ScCr2C2 (space group Fddd) / r2SCAN / shortest Cr–C bond length: 1.91 Å / shortest Sc–C bond length: 2.34 Å
Cs2HfIBr5 (space group I4mm) / r2SCAN+rVV10 / shortest Hf–Br bond length: 2.61 Å / shortest Hf–I bond length: 2.86 Å / shortest Cs–Br bond length: 3.86 Å
CuMgPu2O8 (space group Cmmm) / r2SCAN+U / shortest Cu–O bond length: 1.89 Å / shortest Pu–O bond length: 1.89 Å / shortest Mg–O bond length: 1.96 Å
Zr3Ni4 (space group R-3) / r2SCAN / shortest Zr–Ni bond length: 2.52 Å / closest Ni–Ni contact distance: 2.61 Å
ZnGe2Br6 (space group C2/c) / r2SCAN+rVV10 / shortest Zn–Br bond length: 2.41 Å / shortest Ge–Br bond length: 2.51 Å
MoNi9In2 (space group P4/mmm) / r2SCAN / shortest Mo–Ni bond length: 2.50 Å / closest Ni–Ni contact distance: 2.50 Å / shortest Ni–In bond length: 2.59 Å
Sc2TiPt2In3 (space group Amm2) / r2SCAN / shortest Ti–Pt bond length: 2.70 Å / shortest Sc–Pt bond length: 2.78 Å / shortest Pt–In bond length: 2.86 Å
Hf6IrAs2 (space group P-62m) / r2SCAN / shortest Hf–Ir bond length: 2.63 Å / shortest Hf–As bond length: 2.83 Å
Ir3Ga (space group Imm2) / r2SCAN / shortest Ir–Ga bond length: 2.66 Å / closest Ir–Ir contact distance: 2.68 Å
Mg2Co5GeB2 (space group P4/mbm) / r2SCAN / shortest Co–B bond length: 2.02 Å / shortest Co–Ge bond length: 2.43 Å / shortest Mg–B bond length: 2.49 Å
Ba3P2 (space group P-3m1) / r2SCAN+rVV10 / shortest Ba–P bond length: 3.20 Å
Sr2Rh4InSb3 (space group P-4m2) / r2SCAN / shortest Rh–Sb bond length: 2.59 Å / shortest Rh–In bond length: 2.66 Å / shortest Sr–Sb bond length: 3.45 Å